DFT results

Compound  Space group  Case  Theory  Result
Co3Ga  -  (100) film, about 7 Å thick  HSE06  N(E) within ~0.2 eV of E$_{F}$ 0.275 states/eV per atom; spin polarisation near the Fermi level -12.79 %; largest atomic spin magnetic moment 1.903 μB
Hf$_{8}$Sn  I4/mmm  (100) surface, film 9.5 angstroms in thickness  HSE06  N(E) within ~0.2 eV of E$_{F}$ 0.754 states/eV per atom
MoAl  P4/nmm  (100) surface, 9.6 Å film  SOGGA  N(E) within ~0.2 eV of E$_{F}$ 0.798 states/eV per atom
LaCuIrGe2  I-4m2  (100) surface, 6.3 Å film  BEEF-vdW  N(E) within ~0.2 eV of E$_{F}$ 0.540 states/eV per atom